## diffusion of the Al self-interstitial along the metastable form of the coincidence interface of Al-terminated θ-CuAl2(001) with Ta-terminated WC-type TaN(0001), matched at 3:15 surface cells, rotated by 15°, TaN strained by 0.1% and -3.7%
DFT-PBEsol results
remark: the same calculation in r2SCAN missed its lab check; an idealized interface; the defect's lowest form includes an antisite, and might come apart; the clean interface may be only metastable
segregation energy relative to the same defect in bulk CuAl2 (negative = favourable): -1.77 eV

## diffusion of the Cu self-interstitial along the coincidence interface of Al-terminated θ-CuAl2(001) with two sheets of graphene, cell matching 3:20, misorientation 15°, strain on graphene 3.5%/-0.4%
rev-vdW-DF2 results
remark: the same calculation in r2SCAN missed its lab check; an idealized interface
segregation energy relative to the same defect in bulk CuAl2 (negative = favourable): -0.46 eV

## diffusion of the Cu vacancy along the coincidence interface of Al-terminated θ-CuAl2(001) with O-terminated α-quartz SiO2(0001), domain-matched at 3:5 surface unit cells, 15° twist, SiO2 carrying strains of 3.5% and -0.4%
RPBE results
remark: the same calculation in r2SCAN missed its lab check; an idealized interface
segregation energy relative to the same defect in bulk CuAl2 (negative = favourable): -0.94 eV

## diffusion of the Al vacancy along the (101)[010] symmetric tilt grain boundary in θ-CuAl2
DFT-PBEsol results
remark: not checked against measurements; a lower structure of the clean boundary exists
segregation energy relative to the same defect in bulk CuAl2 (negative = favourable): -0.58 eV